[LDA] NdO3Ru (Pm-3m, no. 221): DOS within ~0.2 eV of EF = 2.762 states/eV per atom, spin polarization near the Fermi level = 76.52 %, maximum local spin moment = 3.258 μ_B
[GGA-PBEsol] GdS (Fm-3m) (remark: not the ground state): DOS within ~0.2 eV of EF = 0.765 states/eV per atom, ⟨vF⟩ = 4.652 10⁵ m/s, spin polarization near the Fermi level = -50.77 %, Hill shear modulus = 53.88 GPa, polycrystalline Young's modulus (Hill) = 135.7 GPa, elastic tensor component C11 = 247.5 GPa